Simulation summary

r²SCAN with HSE06 band edges gives F on P's site in InAlP2 [P-4m2] (with the pure elements as reservoirs) (remark: not checked against measurements) a midgap formation energy of -1.99 eV and a favored charge state for the Fermi level at the gap center of 0.00 e.
r²SCAN on r²SCAN+rVV10 geometries gives an O atom (in C4H10O2P; bonded to H and P, and to W of the surface) of reacted BuPO3H2 (split into C4H10O2P (on W) and OH (on W)) on W(110) (clean surface) (coverage 0.67 per nm²) (remark: other products may be lower) a Bader effective charge of oxygen in the ground state of -1.45 e, a Bader charge on O in the core-hole state, including the charge of the hole of -0.95 e and an adsorbate's uptake of Bader electrons in response to core ionisation (overstates the charge transfer) of 0.60.
G0W0@ωB97X-D3(BJ)//ωB97X-D3(BJ) gives gaseous Ir(PF3)2 (name: bis(trifluorophosphine)iridium) (remark: not checked against measurements) a BE of occupied level 13 (levels counted from the highest, degeneracies grouped) of 15.8 eV, a BE of occupied level 14 (levels counted from the highest, degeneracies grouped) of 16.2 eV, a BE of occupied level 15 (levels counted from the highest, degeneracies grouped) of 16.4 eV, a BE of occupied level 16 (levels counted from the highest, degeneracies grouped) of 17.4 eV, a BE of occupied level 17 (levels counted from the highest, degeneracies grouped) of 18.5 eV and a BE of occupied level 18 (levels counted from the highest, degeneracies grouped) of 18.9 eV.
ωB97X-D3(BJ) gives a gas-phase intermediate on the protolysis route from Ta(OH)₃Br₂ + H₂O to Ta(OH)₄Br + HBr (singlet, whose only reacting bonds are the old H-O and the new Ta-O) a H–Br distance (bond formed in the reaction) of 2.00 Å and a Mayer bond order of the new H–Br bond made by the reaction of 0.30.
LAK on r²SCAN geometries predicts that an O atom (bonded to 1 In and 2 Ga; 3.59 Å from the defect) at interstitial H (charge +1; as a hydroxyl; nearest metals Ga at 2.4 Å, Ga at 2.5 Å, Ga at 2.6 Å, Ga at 3.0 Å and Ga at 3.4 Å) in amorphous indium-gallium oxide (1:5 In:Ga) (remark: such values missed their lab check; a learned potential made the glass) has a ¹⁷O quadrupolar coupling constant C_Q of 5.57 MHz.
r²SCAN+rVV10 with PBEsol's Born charges and ε∞ gives perovskite-phase SrTiO₃ with Ba occupying 4 of the Sr sites in 8 formula units (one quasi-random cell, (111) film clamped to the lattice of SrRuO3, space group Cc, pseudocubic axes a ≤ b ≤ c, single domain at 0 K and fixed strain) (remark: this method missed its lab check; for one orientation of the dopants; seems to include a switch that may be irreversible; the cell is polar, so this may be a frozen ferroelectric's response; omits the quantum motion that keeps real SrTiO3 non-polar) a through-thickness large-signal dielectric constant κ for a ±1 MV/cm field swing of 353, an induced out-of-plane polarisation at a field of 1 MV/cm, in the stiffer sense of 6.05 μC/cm2 and an out-of-plane energy storage density at 1 MV/cm (stiffer polarity) of 2.86 J/cm³.
r²SCAN ΔSCF on r²SCAN+rVV10 geometries predicts that an S atom (in SH; bonded to H, and to In of the surface) of the adsorbed product of the step H2S → SH* + H* (H2S dissociates at a bond to H) on bare InP(110) (coverage 0.68 per nm²) (remark: its lab check passed, but had no case like this; the product may have lower forms) has a S 2p3/2 BE (vs. E_vac of the adsorbate-free surface, one-point calibration to experiment) of 166.09 eV.
r²SCAN gives monoclinic P21/c Hf₀.₇₅Zr₀.₂₅O₂ with 3.12% cation-site Mg doping and 1.56% of O sites vacant for charge compensation (stress-free, one quasi-random Hf23Zr8MgO63 cell) (remark: not checked against measurements) a mean high-frequency relative permittivity of 4.55.
r²SCAN gives Zn₀.₆₇Mg₀.₃₃O in the NaCl (B1) structure containing 4.17% calcium on the metal sites (stress-free, one quasi-random Zn30Mg16Ca2O48 cell) (remark: not checked against measurements) a unit-cell dimension a of 4.270 Å.
transition-state theory on r²SCAN+rVV10 predicts that the reaction Sn-O + HF → Sn-F + H-O of one molecule with one Sn-O bond in ZnSnO₃ glass (at one 2.05 Å bond picked for a low transition state, with the attacked Sn bonded to 6 O, and the leaving O to 3 Sn at angles of 109° and 144° to the bond) (remark: not checked against measurements; a learned potential made the glass; may be several orders of magnitude too high; the search is unsure in glasses with a metal; rough, as the saddle's unstable mode wasn't resolved; the attacked bond doesn't fully break; no tunnelling or back reaction) has a log₁₀ of the elementary-step rate constant in s⁻¹ once the molecule has reached the bond, at 25 °C of 9.1.
rev-vdW-DF2 gives breakdown of CNH already adsorbed on Si/Ti-terminated Ti₅Si₃(0001) into NH* and adsorbed C (remark: not checked against measurements; the program warned about an electronic state; an adsorbed atom has sunk below the surface) a reaction energy E_rxn, non-interacting separate adsorbates of -3.31 eV.
HSE gives near-interface Ge_Si in the SiO₂/Si₃N₄ system (0.9 Å into the amorphous SiO2 from interface 2, at a site bonded to 1 N + 3 O) (remark: one site in one model; a metastable level; this method missed its lab check) an Et − Ev (0/-1), a-Si₃N₄ of 3.34 eV, an energy from the 0/-1 transition level up to the amorphous Si₃N₄ CBM of 1.11 eV, an Et − Ev (0/-1), a-SiO₂ of 5.67 eV, an energy from the 0/-1 transition level up to the amorphous SiO₂ CBM of 1.80 eV, an Et − Ev (-1/-2), a-Si₃N₄ of 3.09 eV and an energy from the -1/-2 transition level up to the amorphous Si₃N₄ CBM of 1.36 eV.
r²SCAN with half a core hole predicts that the O atom (of those within 4 Å) whose 1s level changes most at an O vacancy (charge 0) in amorphous indium-gallium oxide (1:2 In:Ga) (remark: such values missed their lab check; a learned potential made the glass; some sites may ionize in a larger cell; some sites include a lasting rearrangement of the glass) has a 33-site average of the O K-shell photoabsorption threshold Eth (0.25 Mb crossing, 1 eV smearing, calibrated to the experimental ZnO peak position) of 531.88 eV, a min E_onset of the O K edge (33 sites, σ_abs = 0.25 Mb, broadening 1 eV, aligned to exp. ZnO peak) of 530.24 eV, a 33-site maximum of the O K-shell photoabsorption threshold Eth (0.25 Mb crossing, 1 eV smearing, calibrated to the experimental ZnO peak position) of 532.93 eV, a 1σ width of the distribution of O K-edge absorption onset energies over 33 sites of 0.62 eV, a 4-site average of the K-shell photoabsorption threshold Eth of O in 3-fold Ga coordination (0.25 Mb crossing, 1 eV smearing, calibrated to the experimental ZnO peak position) of 532.69 eV and an O K-edge absorption onset averaged over the 9 sites bonded to 2 In and 1 Ga (0.25 Mb threshold, 1 eV broadening, calibrated to the measured ZnO peak) of 531.53 eV.
LAK on r²SCAN geometries predicts that an O atom (bonded to 1 In and 3 Zn; 3.49 Å from the defect) at an O vacancy (charge +2; the missing O was bonded to 4 Zn; nearest metals Zn at 2.1 Å, Zn at 2.6 Å, Zn at 2.8 Å, Zn at 2.9 Å and Ga at 3.5 Å) in non-crystalline In–Ga–Zn oxide with [In]:[Ga]:[Zn] = 1:3:6 (remark: such values missed their lab check; a learned potential made the glass) has a ¹⁷O quadrupolar coupling constant C_Q of -1.81 MHz.
DD-PBE0 on HSE06 geometries gives the Mg_Al-Mg_Al complex in theta-aluminum oxide [C2/m] (charge +1, spin 3/2, on the Al site with 4 O at a mean 1.77 Å and the Al site with 6 O at a mean 1.93 Å, about C1 symmetry, nucleus: O with 2 Al at 1.82 to 1.92 Å and 1 Mg at 1.93 Å, 3.1 Å from the atom with the most spin) an isotropic ¹⁷O hyperfine constant A_iso of -21.5 MHz, an anisotropic part b of the ¹⁷O hyperfine interaction (A∥ = a_iso + 2b) of -37.8 MHz, a ¹⁷O NQCC of -11.6 MHz and a Voronoi spin population of the atom of 0.713 electrons.
ωB97M-V/SMD//B3LYP-D4 with no outer waters and a literature proton hydration energy gives the aqueous equilibrium [Bi(C2HO4)(H2O)6]²⁺ ⇌ [Bi(C2O4)(H2O)6]⁺ + H⁺ (ligand, in any protonation state: oxalate) (remark: this method missed its lab check; the method's mean absolute error on like measurements is 4.1 log units) a pKa (25 °C) of -5.9 and a standard Gibbs free energy of reaction at 25 °C of -33.9 kJ/mol.
r²SCAN gives an O atom (bonded to 2 In and 2 Zn; 2.76 Å from the defect) at an O vacancy with one H 3.6 Å away (charge -1; as H on metal; the missing O was bonded to 1 In and 3 Zn; the metals nearest to the vacant site are In at 2.0 Å, Zn at 2.1 Å, In at 2.4 Å, In at 2.6 Å and Zn at 3.1 Å) in amorphous indium-zinc oxide (1:1 In:Zn) (remark: not checked against measurements; a learned potential made the glass; it may ionize in a larger cell; metals trap two of the electrons, and in HSE06 such forms are almost never as stable as charge +1; without the cell's charged background, about 0.2 eV higher per unit of positive charge; with the core hole its sign may differ) an O 1s XPS binding energy shift (initial-state approximation) referenced to the mean of all O sites in the defect-free film of 0.23 eV and an O 1s binding energy shift in the initial-state approximation, relative to the same atom without the defect of 0.01 eV.
HSE predicts that the Ti_Al-Si_Al complex in wurtzite aluminum nitride [P6₃mc] (charge 0, spin 1, about C1 symmetry, nucleus: Ti with 4 N at 2.06 to 2.18 Å, part of the defect and with the most spin) (remark: transition-metal guests' couplings missed their lab check; much of the isotropic part may be the PAW potential's error; the orbital term is left out, and may be large) has a ⁴⁷Ti Fermi contact term a_iso of 31.9 MHz.
DD-PBE0 on r²SCAN geometries predicts that an Ni atom inserted into amorphous SrTiO₃ (Fermi level at mid-gap) (remark: not checked against measurements; a learned potential made the glass) has an energetically favored charge state of 2 e.
r²SCAN gives K_Nb in niobium [Im3̄m] a QTAIM atomic charge q(K) of 0.44 e, a K site moment, m(K) of 0 μ_B, a relaxation volume ΔV_rel of 11.6 Å3 and a minimum K-Nb distance of 3.03 Å.
harmonic transition-state theory on rev-vdW-DF2 predicts that the decomposition of adsorbed Al(CH₃)₂Cl to adsorbed Al(CH₃)Cl and CH₃ over Al/Ir-terminated IrAl(110) with 15.6 preadsorbed iridium atoms per square nanometer (1.02 nm² cell) (remark: this method missed its lab check on clean surfaces' barriers; a bond is so stretched that an adsorbate may be little more than its pieces; an adsorbed state may be short-lived; it may split as it lands; may be too fast, as any rise to the separated fragments isn't counted; further bonds break past the saddle) has a log₁₀ of the forward rate constant kf (s⁻¹) at 200 °C of 11.0, a log₁₀ of the forward rate constant kf (s⁻¹) at 300 °C of 11.5 and a log₁₀ of the forward rate constant kf (s⁻¹) at 400 °C of 11.8.
rev-vdW-DF2 with spin-orbit coupling predicts that a bilayer of H-MoSTe (Te-Mo-S from the bottom) on H-MoSTe (S-Mo-Te from the bottom) in AbA BaB stacking (sites lettered from the bottom, anions in capitals) (remark: not checked against measurements) has a valence band maximum at the Γ point with respect to the top-surface vacuum level of -6.091 eV, a layer 1 contribution to the VBM (layers counted from the bottom) of 50 %, a layer 2 contribution to the VBM (layers counted from the bottom) of 50 %, an E_CBM at wave vector 0.59 × ΓK w.r.t. the vacuum above the top surface of -5.207 eV, a share of the CBM partial charge density in layer 1 from the bottom of 50 % and a share of the CBM partial charge density in layer 2 from the bottom of 50 %.
optB88-vdW//rev-vdW-DF2 gives cyclo[CH₂CH₂CH₂CH₂CH] adsorbed on Si/Ti-terminated C54-TiSi₂(131) (axes a < b < c) (remark: the same calculation in rev-vdW-DF2 missed its lab check) a formation energy referenced to gas-phase CH₄ and H₂ of 3.04 eV.
binary-encounter-Bethe (BEB) theory on G0W0 levels//ωB97X-D3(BJ) predicts that gaseous SeBr4 (name: selenium tetrabromide) (remark: not checked against measurements) has a peak position of the electron-impact ionization cross section of 59 eV.